rhombohedral Ti8C5 (R-3m)
functional: phonons alone in r2SCAN, at 300 K
r2SCAN electron mean free path at room temperature, including any spin-orbit correction: 9.5 nm
phonon-limited electrical resistivity at room temperature: 43.50 μΩ-cm

2H-AgNiO2 (P63/mmc)
functional: r2SCAN
ρ: 7.29 g/cm^3
energy relative to competing phases: -44 meV/atom
atomization energy per atom: 4.11 eV/atom
density of states at the Fermi level: 0.38 per eV per atom

tetragonal Al2GaTa (I4/mmm)
functional: r2SCAN
bulk modulus B: 145 GPa

monoclinic NiY5S4 (C2/m)
functional: r2SCAN
volume per atom: 21 Å3/atom

monoclinic lithium monophosphide (P2_1/c)
functional: r2SCAN
ΔEf: -0.6 eV/atom

hexagonal Bi2ZnZr6 (P-62m)
functional: r2SCAN
volume per atom: 23 Å3/atom

tetragonal ordered MgSn0.5Si0.5P2 (I-4)
functional: Boltzmann equation in r2SCAN
ratio of coherence conductivity κc to total lattice thermal conductivity κL at room temperature (BTE with the r2SCAN functional): 0.51 %
max-to-min anisotropy ratio of the phonon thermal conductivity at room temperature from r²SCAN BTE calculations: 1.03
smallest principal value of the lattice thermal conductivity tensor at room temperature from the Boltzmann transport equation with r²SCAN: 16.59 W/(m K)
mean relative spectral width of the phonon modes at room temperature from Boltzmann transport theory at the r²SCAN level: 0.60 %
lattice thermal conductivity (κxx + κyy + κzz)/3 at room temperature in r2SCAN: 16.9 W/(m K)

monoclinic Ni2Ge3O8 (C2/m)
functional: r2SCAN+U
net magnetization: 0.0 μ_B/atom